| crystal | method | Ti-N bond length in the transition state (breaking bond) [Å] | absolute value of the transition-state imaginary frequency, frozen slab [cm⁻¹] | net Bader charge of the adsorbate at the transition state [e] | change in forward activation energy on including zero-point energy [eV] |
|---|---|---|---|---|---|
| reaction Ti(N(CH3)2)2(NH3)Cl2* → Ti(N(CH3)2)2Cl2* + NH3* on N/Ti-terminated TiN(100) | rev-vdW-DF2 | 3.85 | 118 | -0.70 | -0.05 |